Simulation summary

compound; system; theory; nearest-neighbor Ga–O distance (6 O atoms) [Å]; radial force constant kr between Ga and each of its 6 nearest O neighbours [eV/Å²]
rock-salt magnesium oxide; gallium-for-magnesium substitution (GaMg), charge state +1; HSE06; 2.03; 2.1